HfF* + H* ⟶ Hf* + HF* over the Si termination of HfSi(210) (axes b < c < a)
functional: rev-vdW-DF2
Hf-F distance in the transition state (breaking bond): 2.95 Å
F-H distance in the transition state (forming bond): 0.99 Å
magnitude of the transition state's imaginary frequency (rigid slab): 47 cm-1
net Bader charge on the adsorbate in the transition state: 0.38 e
zero-point correction to the forward barrier: 0.04 eV